Computed values

Q: What does HSE06 hybrid DFT give for Pt on Si's site next to Sb on Si's site in diamond cubic Si (Fd-3m) (in its lowest form at each charge) (remark: the spin is unsure)?
A: The lowest eigenvalue of the elastic dipole tensor in charge state 0 (positive for lattice expansion) is -1.6 eV, the second-largest principal component of the elastic dipole tensor for charge state 0 (positive if the defect expands the lattice) is 5.9 eV and the maximum eigenvalue of the elastic dipole tensor Pij for q = 0 (positive = expansive) is 14.6 eV.

Task: estimate the r2SCAN meta-GGA result for a Na–vacancy defect pair (Na_Zn–Vac_S) in zinc-blende ZnS (charge-state-specific ground-state geometry) (remark: not checked against measurements).
Answer: lowest principal value of the defect elastic dipole, q = -1, Fermi energy at the valence-band maximum (expansion positive) -9.9 eV, middle eigenvalue of the elastic dipole tensor, charge state -1, EF at the valence band maximum (positive for lattice expansion) -9.9 eV and P_max(q = -1, EF = E_VBM), largest eigenvalue of the elastic dipole tensor (positive = expansion) -3.0 eV

Task: estimate the HSE06 hybrid DFT result for a Be–vacancy defect pair (Be_C–Vac_C) in cubic diamond (C) (charge-state-specific ground-state geometry).
Answer: lowest principal value of the defect elastic dipole, q = -2, Fermi energy at the valence-band maximum (expansion positive) -12.7 eV, middle eigenvalue of the elastic dipole tensor, charge state -2, EF at the valence band maximum (positive for lattice expansion) 14.3 eV and P_max(q = -2, EF = E_VBM), largest eigenvalue of the elastic dipole tensor (positive = expansion) 14.3 eV

Task: estimate the r2SCAN meta-GGA result for a F–Nb defect pair (F_O–Nb_Hf) in monoclinic HfO2 (charge-state-specific ground-state geometry) (remark: the supercell may bias an open shell's anisotropy; not checked against measurements).
Answer: lowest principal value of the defect elastic dipole, q = +1, Fermi energy at the valence-band maximum (expansion positive) -5.4 eV, middle eigenvalue of the elastic dipole tensor, charge state +1, EF at the valence band maximum (positive for lattice expansion) -0.8 eV and P_max(q = +1, EF = E_VBM), largest eigenvalue of the elastic dipole tensor (positive = expansion) 2.0 eV

Task: estimate the DD-r²SCAN result for N on O's site next to Zn on Al's site in alpha-Al2O3 (R-3c) (in its lowest form at each charge) (remark: the supercell may bias an open shell's anisotropy; not checked against measurements).
Answer: lowest eigenvalue of the elastic dipole tensor in charge state 0 (positive for lattice expansion) 9.5 eV, second-largest principal component of the elastic dipole tensor for charge state 0 (positive if the defect expands the lattice) 11.7 eV and maximum eigenvalue of the elastic dipole tensor Pij for q = 0 (positive = expansive) 19.4 eV

Q: What does DD-r²SCAN give for a C–Cl defect pair (C_Si–Cl_C) in 4H-SiC (charge-state-specific ground-state geometry) (remark: not checked against measurements)?
A: The lowest principal value of the defect elastic dipole, q = +2, Fermi energy at the valence-band maximum (expansion positive) is -8.6 eV, the middle eigenvalue of the elastic dipole tensor, charge state +2, EF at the valence band maximum (positive for lattice expansion) is 1.1 eV and the P_max(q = +2, EF = E_VBM), largest eigenvalue of the elastic dipole tensor (positive = expansion) is 17.0 eV.

Task: estimate the r2SCAN meta-GGA result for an interstitial Ge atom in zinc-blende BN (ground-state configuration along the migration path) (remark: not checked against measurements).
Answer: lowest eigenvalue of the elastic dipole tensor in charge state 0 (positive for lattice expansion) 31.7 eV, second-largest principal component of the elastic dipole tensor for charge state 0 (positive if the defect expands the lattice) 47.9 eV and maximum eigenvalue of the elastic dipole tensor Pij for q = 0 (positive = expansive) 77.1 eV

Q: What does HSE06 hybrid DFT give for a C–Hf defect pair (C_Si–Hf_Si) in α-quartz SiO2 (P3_221) (charge-state-specific ground-state geometry) (remark: the supercell may bias an open shell's anisotropy; not checked against measurements)?
A: The lowest principal value of the defect elastic dipole, q = +1, Fermi energy at the valence-band maximum (expansion positive) is 0.0 eV, the middle eigenvalue of the elastic dipole tensor, charge state +1, EF at the valence band maximum (positive for lattice expansion) is 3.4 eV and the P_max(q = +1, EF = E_VBM), largest eigenvalue of the elastic dipole tensor (positive = expansion) is 5.5 eV.

Task: estimate the HSE06 hybrid DFT result for Fe on Ga's site next to Zn on Ga's site in wurtzite GaN (P63mc) (in its lowest form at each charge) (remark: not checked against measurements).
Answer: lowest principal value of the defect elastic dipole, q = -1, Fermi energy at the valence-band maximum (expansion positive) 3.1 eV, middle eigenvalue of the elastic dipole tensor, charge state -1, EF at the valence band maximum (positive for lattice expansion) 3.1 eV and P_max(q = -1, EF = E_VBM), largest eigenvalue of the elastic dipole tensor (positive = expansion) 4.6 eV

Q: What does r2SCAN meta-GGA give for Bi on Al's site in rhombohedral LaAlO3 (R-3c) (in its lowest form at each charge) (remark: rough, as the host's stress is far from linear; not checked against measurements)?
A: The lowest principal value of the defect elastic dipole, q = +2, Fermi energy at the valence-band maximum (expansion positive) is 22.8 eV, the middle eigenvalue of the elastic dipole tensor, charge state +2, EF at the valence band maximum (positive for lattice expansion) is 26.3 eV and the P_max(q = +2, EF = E_VBM), largest eigenvalue of the elastic dipole tensor (positive = expansion) is 26.3 eV.